Computed values

individual tungsten adatom on a two-monolayer pseudomorphic titanium film on Ta(110) by PBEsol (remark: the added element's arrangement is assumed) -> nearest-neighbor Ti distance at the lowest-energy site 2.38 Å, adsorption height at the most stable site, measured from the clean surface's topmost atom 1.27 Å, adatom local spin magnetic moment, magnitude, by Hirshfeld analysis at the energetically most favorable site 0.00 μ_B
otherwise H-terminated 3C-SiC(001)-(2×1) surface, reaction CH3* + H* → CH2* + H2(g) (elimination from an adsorbed fragment; the group's H leaves with the other site's H) at the two atoms of one dimer (Si-CH3 and Si-H), 1.52 nm² slab cell by RPBE//r2SCAN+rVV10 (remark: not checked against measurements) -> ΔE(ads. products), pre-desorption reaction energy 3.17 eV
a-SiO2 with a low mass density, reaction Si-O + NH3 → Si-NH2 + H-O of one molecule with one Si-O bond, at one typical 1.63 Å bond of the attacked SiO4 unit, leaving O shared by 2 Si with a bond angle of 136°, product-state values by r2SCAN+rVV10 (remark: the glass is a bond-switching model) -> separation between the Si under attack and the departing O 3.54 Å, Si–N_mol distance at the attacked Si 1.72 Å, d(N_molecule–H_transferred) 1.64 Å, interatomic distance between the departing O and the migrating H 1.00 Å
(001) surface of anatase TiO2, initially clean, following adsorption of 10.9 HF nm⁻², removal of one surface atom as TiF4(g), lateral cell area of 1.28 nm² by r2SCAN+rVV10 (remark: not checked against measurements; a rebuilt layer, which a real surface needn't reach; an upper bound; the starting surface has a lower form) -> removal energy at the easiest site found, with any ligands taken from the surface 3.15 eV
Co_5/TiN(111) with 1 ML O in the next-layer N sites and H bonded to 1/3 of the O, putative global minimum, unreacted with the surface by r2SCAN+rVV10 (remark: this method missed its lab check; a larger cell may hold a lower, longer shape; rests on an intact structure that is metastable against reacting with the surface; an idealized termination; the reference is hcp Co, though this method puts fcc lower) -> energy per metal atom referenced to the bulk phase of the metal 2.12 eV
O vacancy with added F near the amorphous La2O3/amorphous SiO2 interface, distance from interface 1 into the amorphous La2O3: 2.4 Å by HSE06 (remark: one site in one model) -> net magnetic moment (spin only) in charge state -1 0.00 μ_B, shortest bond distance from the F atom, to a neighbouring La, charge state -1 2.491 Å, Q(F) from IAO analysis, charge state -1 -0.54 e
HCOOH* dissociation into HCOO* + H* on the Ir(111) surface at an acac coverage of 3.1 nm⁻², 1.61 nm² cell, acac: acetylacetonate by harmonic transition-state theory on r2SCAN+rVV10//rev-vdW-DF2 (remark: the same calculation in rev-vdW-DF2 missed its lab check on clean surfaces' barriers; the layer rearranges into a lower form than its reference; the layer has a lower arrangement that the search missed; counts from the reactant's rearranged layer; the top may be too high, as its layer is in a higher form than the reactant's; the search may have missed a lower arrangement of the layer) -> log₁₀ of the forward rate constant kf (s⁻¹) at 200 °C 6.9, log₁₀ of the forward rate constant kf (s⁻¹) at 300 °C 7.7, log₁₀ of the forward rate constant kf (s⁻¹) at 400 °C 8.3
Ge- and Ce-codoped o-ZrO2 (Pca2₁), Ge at 3.12% and Ce at 3.12% of the cation sublattice, stress-free, single Zr30GeCeO64 special quasirandom structure, collective polarization reversal through the Pbcm intermediate with oxygen crossing the cation planes by r2SCAN+rVV10 (remark: not checked against measurements) -> polarization reversal barrier 133.5 meV per formula unit, energy offset of the reversed-polarization state from the starting state, without dopant migration 1.6 meV per formula unit, switched charge density along c divided by two (Ps) 72.1 μC cm⁻²
amorphous InGaZnO4 generated with a cooling rate of 270 K/ps, 10 non-hydroxyl O atoms (those within 4 Å of the defect) at interstitial H (charge -1; as a hydroxyl; nearest metals Zn at 2.3 Å, Zn at 2.4 Å, In at 3.0 Å, Ga at 3.0 Å and In at 3.0 Å) by r2SCAN (remark: not checked against measurements; a learned potential made the glass; metals trap two of the electrons, and in HSE06 such forms are almost never as stable as charge +1; without the cell's charged background, about 0.2 eV higher per unit of positive charge) -> mean initial-state ΔEB(O 1s) relative to the same atoms with no defect -0.10 eV
Mo3Si (trimolybdenum silicide) (space group Pm-3n, #223), He bound to the Si vacancy, He surrounded by 2 Mo and 4 Si, a single Mo shifted onto the Si sublattice, vacancy creation included, He supplied as gas, removed Si to pure Si by r2SCAN (remark: not checked against measurements) -> E_sol (no ZPE) 6.10 eV, ZPE-corrected solution energy 6.19 eV
amorphous In-Ga-Zn oxide (In:Ga:Zn = 2:1:3), In atom (with a share of the trapped electrons; neighbours O at 2.18, 2.20, 2.27 and 2.34 Å; nearest metal Zn at 2.80 Å; 4.44 Å from the defect) at interstitial H (charge -1; as a hydroxyl; nearest metals Zn at 2.3 Å, Zn at 2.3 Å, Zn at 2.5 Å, Zn at 2.6 Å and Zn at 2.8 Å) by LAK ΔSCF on r2SCAN geometries (remark: not checked against measurements; a learned potential made the glass; metals trap two of the electrons, and in HSE06 such forms are almost never as stable as charge +1; includes a lasting rearrangement of the glass; without the cell's charged background, about 0.2 eV higher per unit of positive charge) -> In 3d chemical shift in binding energy, referenced to the average of all In sites in the defect-free film -0.10 eV
a-In–Ga–Zn–O with cation ratio In:Ga:Zn = 1:2:1, Ga atom (with a share of the trapped electrons; neighbours O at 1.87, 1.90 and 1.98 Å; nearest metal In at 2.66 Å; 1.6 Å from the defect) at an O vacancy (charge 0; the missing O was bonded to 1 In and 2 Ga; nearest metals Ga at 1.6 Å, In at 1.9 Å, Ga at 2.4 Å, Zn at 2.8 Å and In at 3.6 Å) by LAK ΔSCF on r2SCAN geometries (remark: not checked against measurements; a learned potential made the glass) -> Ga 2p chemical shift in binding energy, referenced to the average of all Ga sites in the defect-free film -0.44 eV
monoclinic (P21/c) HfO2 with Ba on 6.25% of the cation sites and compensating vacancies on 3.12% of the O sites, clamped to the polar phase's (111) plane at +2% biaxial strain, in its own lowest orientation, one quasi-random Hf30Ba2O62 cell by HSE06 on r2SCAN+rVV10 geometries (remark: not checked against measurements; the monoclinic phase is strongly distorted) -> calculated energy gap (counting any defect levels) 5.56 eV
a-In-Ga-O (cation ratio In:Ga = 3:1), O atom (bonded to 4 In at 2.13 to 2.31 Å), undefected host, quenched structure no. 7 by r2SCAN with semicore states (remark: such values missed their lab check; a learned potential made the glass; the sign means little, as η is near 1) -> ¹⁷O quadrupolar coupling constant C_Q -1.89 MHz
monoclinic HfO2 (space group P21/c), Ca on Hf's site next to N on O's site, charge 0, spin 1/2, on the O site with 3 Hf at a mean 2.08 Å, about C1 symmetry, nucleus: O with 3 Hf at 2.05 to 2.12 Å, 2.53 Å from the atom with the most spin by r2SCAN on HSE06 geometries (remark: in a test radical the isotropic part was over 25% off the all-electron value) -> a_iso(¹⁷O) -8.67 MHz, anisotropic part b of the ¹⁷O hyperfine interaction (A∥ = a_iso + 2b) -5.90 MHz
titanium silicate model compound Si(OH)3-OTi(OH)3 undergoing neutral Si–O hydrolysis in aqueous medium, model with 3 extra explicit waters, reacting associatively in pure water by PBE0-D3(BJ)/SMD//B3LYP-D4 (remark: this method missed its lab check; the metal has fewer neighbors than in many solids, so may react far more easily than its film; the metal may hold too few waters; forms with a further bridge, which can be much lower, were left out) -> Gibbs energy of activation at 25 °C taken as the largest increase from the reactants or any preceding minimum 69.3 kJ/mol, log10 of the reaction rate per bond in 1/s from the Eyring equation for pure water at 25 °C 0.7
gaseous GaMe(iPr), name: isopropyl(methyl)gallium by binary-encounter-Bethe (BEB) theory on G0W0 levels//ωB97X-D3(BJ) (remark: not checked against measurements) -> total ionization cross section at an incident electron energy of 50 eV 15.4 Å², total ionization cross section at an incident electron energy of 70 eV 16.0 Å², total ionization cross section at an incident electron energy of 100 eV 15.4 Å², total ionization cross section at an incident electron energy of 200 eV 12.2 Å², total ionization cross section at an incident electron energy of 500 eV 7.33 Å², total ionization cross section at an incident electron energy of 1000 eV 4.53 Å²
ZnO (zinc(II) oxide), Cu_{Zn}-Li_{i} pair, charge +1, spin 1/2, about C1 symmetry, nucleus: Cu with 4 O at 1.87 to 2.29 Å and 1 Li at 2.41 Å, part of the defect and with the most spin by HSE06 (remark: transition-metal guests' couplings missed their lab check; much of the isotropic part may be the PAW potential's error; the orbital term is left out, and may be large) -> principal value of A(⁶³Cu) closest to zero -55.2 MHz, ⁶³Cu hyperfine A-tensor eigenvalue with the second-largest absolute value 253 MHz, ⁶³Cu hyperfine A-tensor eigenvalue with the largest absolute value -712 MHz, core-shell contribution to the ⁶³Cu isotropic HFCC -234 MHz
amorphous Ga-Zn oxide (Ga:Zn = 1:1), O atom (bonded to 1 Ga and 2 Zn; 1.77 Å from the defect) at interstitial H (charge +1; as a hydroxyl; nearest metals Zn at 2.3 Å, Zn at 2.3 Å, Ga at 2.4 Å, Zn at 2.5 Å and Ga at 3.0 Å) by HSE06 on r2SCAN geometries (remark: such values missed their lab check; a learned potential made the glass) -> ¹⁷O quadrupolar coupling constant C_Q 5.44 MHz
amorphous In2O3, In atom (neighbours O at 2.08, 2.08, 2.12, 2.18 and 2.18 Å; nearest metal In at 3.24 Å; 2.55 Å from the defect) at interstitial H (charge +1; as a hydroxyl; nearest metals In at 2.5 Å, In at 2.6 Å, In at 2.7 Å, In at 2.8 Å and In at 3.0 Å) by r2SCAN (remark: not checked against measurements; a learned potential made the glass; without the cell's charged background, about 0.2 eV higher per unit of positive charge; with the core hole its sign may differ) -> In 1s XPS binding energy shift (initial-state approximation) referenced to the mean of all In sites in the defect-free film 0.25 eV, initial-state chemical shift of the In 1s XPS binding energy from the same atom's defect-free value 0.23 eV
amorphous Ga2O3, O atom (bonded to 3 Ga; 2.94 Å from the defect) at interstitial H (charge -1; as a hydroxyl; nearest metals Ga at 2.5 Å, Ga at 2.5 Å, Ga at 2.7 Å, Ga at 2.9 Å and Ga at 3.1 Å) by LAK on r2SCAN geometries (remark: such values missed their lab check; a learned potential made the glass; metals trap two of the electrons) -> ¹⁷O quadrupolar coupling constant C_Q 5.98 MHz
Ga-site-doped GaSb (F-43m) with 5.5×10²⁰ Mg atoms per cm³ (3.12% of that sublattice), ordered neutral dopants, r2SCAN+rVV10 lattice parameters of the pristine host, spin-orbit coupling neglected by LAK on r2SCAN geometries (remark: the same calculation in HSE06 missed its lab check) -> calculated host band gap change from the same number of free holes alone (jellium countercharge, no dopant atoms) -0.005 eV, optical band gap widening (undoped host, same hole concentration, jellium background) 0.466 eV, optical mass m_opt with the acceptors replaced by host atoms and jellium at the same hole count 0.326 m_0, unscreened plasma energy of the pristine host with as many holes and a uniform compensating background charge 1.52 eV
AlN (aluminum nitride), Mg_{Al}-H_{i} pair, spin-polarized, total moment 1 μB at charge state -1 and 0 μB at charge state -2 by HSE06 (remark: one charge is never the lowest (negative U); the pair isn't bound at some charges; such barriers missed their lab check, and real ones can be far lower) -> height of the crossing point above the initial-state minimum in the configuration coordinate diagram, electron capture at q = -1 0.22 eV, Marcus-theory energy barrier to electron capture, initial charge -1 0.33 eV, classical hole trapping barrier from configuration-coordinate potential energy curves, defect charge -2 before capture 1.10 eV, Marcus barrier height for hole trapping at the defect with charge -2 0.42 eV
vacancy-compensated Na-doped Hf0.5Zr0.5O2 (monoclinic, P21/c) with 6.25% Na on cation sites and 4.69% vacancies on O sites, fully relaxed, single Hf15Zr15Na2O61 SQS by r2SCAN+rVV10 (remark: not checked against measurements) -> tr(ε∞)/3 4.53
a-In–Ga–Zn–O with cation ratio In:Ga:Zn = 1:4:1, Ga atom (bonded to 5 O at 1.89 to 2.05 Å), undefected host, quenched structure no. 7 by LAK on r2SCAN geometries (remark: such values missed their lab check; a learned potential made the glass) -> C_Q (e²qQ/h) of ⁷¹Ga 16.0 MHz
single Au adatom at a close-packed step on Au(100) by transition-state theory on RPBE with r2SCAN+rVV10's prefactor (remark: the same calculation in r2SCAN+rVV10 missed its lab check on barriers) -> k_terrace per path for hopping (T = 25 °C) 20000 s⁻¹, k_terrace per path for hopping (T = 100 °C) 820000 s⁻¹, k_terrace per path for hopping (T = 250 °C) 5.7e+07 s⁻¹, k_terrace per path for hopping (T = 400 °C) 6e+08 s⁻¹
one O atom on free-standing monolayer h-BN with a 21.8° tilt boundary of pentagons and heptagons, with B-B bonds, the relaxed defect's two sides differ, and one is called the upper by transition-state theory on HSE06-D3(BJ) on r2SCAN+rVV10 geometries (remark: not checked against measurements; bonds of the sheet break open; only between two bound sites, not for getting free; leaving the opening costs more; rough, by a factor of ten or more; no tunnelling) -> log10(k / s⁻¹) for passage through the sheet from the landing site on approach from above, 25 °C -24.7, log10(k / s⁻¹) for passage through the sheet from the landing site on approach from above, 400 °C -3.7
bare β-Mo2N(001), ordered monolayer of the carboxylic acid C5H10O2 (R-COOH → RCOO* + ½ H2, R = butyl) by rev-vdW-DF2 (remark: this kind of calculation missed its lab check; r2SCAN+rVV10's magnetism here may be an artefact) -> surface coverage giving the lowest energy per molecule, out of 3.69 and 5.54 3.69 molecules/nm²
reaction Ru(EtCp)(dmpd)* → Ru(EtCp)* + dmpd* on Ru(10-15) precovered with 5.9 NH per nm², 1.69 nm² cell, dmpd: 2,4-dimethylpentadienyl by harmonic transition-state theory on optB88-vdW//rev-vdW-DF2 (remark: the same calculation in rev-vdW-DF2 missed its lab check on clean surfaces' barriers; the layer rearranges into a higher form than its reference, and a lower one may exist; the search may have missed a lower arrangement of the layer; may be too fast, as any rise to the separated fragments isn't counted) -> log₁₀ of the forward rate constant kf (s⁻¹) at 200 °C 5.2, log₁₀ of the forward rate constant kf (s⁻¹) at 300 °C 6.6, log₁₀ of the forward rate constant kf (s⁻¹) at 400 °C 7.5, log10(reaction probability per collision from the gas) at 300 °C, site blocking by the layer ignored 0.0
heterostructure of monolayer PtSe2 on polar monolayer CuBiP2S6, supercell √3×√3 over 1×1, rotated 30°, polar layer adapted to fit, change from the polar dipole pointing away from PtSe2 to pointing toward PtSe2 by optB86b-vdW (remark: not checked against measurements; sensitive to the choice of valence shells) -> change in total energy per unit area -1.83 meV/Å²
Mo (molybdenum) (space group Im-3m, #229), substitutional-interstitial Ta-N pair (Ta on the Mo site), cell with 108 lattice sites, defect–defect distance 3.55 Å, 2 bridging host atoms, N 6-fold coordinated to Mo by r2SCAN -> relaxation volume change ΔV_rel on pairing 0.0 Å^3, largest displacement among the host lattice atoms 0.36 Å, q_Bader(Ta) 0.61 e, minimum Ta-Mo distance 2.75 Å, offset Δr(Ta) from the lattice site 0.02 Å, q_Bader(N) -1.51 e
short-circuited TiN(111)/Hf0.5Zr0.5O2(001)/TiN(111) capacitor with a polar Pca2_1 film and Ti-terminated electrodes, 8 cation planes thick, ordered alloy, rock-salt TiN strained to fit the film, abrupt single-domain model, polarization counted from cubic fluorite, polarized from bottom to top, with one added O atom in the bottom electrode, one per 79 Å², neutral cell, planes counted from the interface that the polarization points away from by r2SCAN+rVV10 (remark: not checked against measurements; an electrode reconstructed; the defect may be spread over several sites; the film became distorted at an interface) -> average cation charge from Bader analysis in cation layer 7 2.54 e, average cation charge from Bader analysis in cation layer 8 1.96 e